Task: estimate the DFT-r2SCAN result for MnP-type NiSi.
Answer: rms displacement along one axis at 0 K (Ni) 0.039 Å and rms displacement along one axis at 0 K (Si) 0.047 Å

Q: What does DFT-r2SCAN give for thiospinel Sc2MnS4?
A: The rms displacement along one axis at 0 K (Mn) is 0.048 Å, the rms displacement along one axis at 0 K (Sc) is 0.048 Å and the rms displacement along one axis at 0 K (S) is 0.051 Å.